First-principles data

We ran r2SCAN on NaZnAl₃As₄ (P-43m) and found that its enthalpy of formation is -0.4 eV per atom.
When La2Zr2As2O3 (I4/mmm) is calculated with r2SCAN, the enthalpy of formation is -2.6 eV per atom.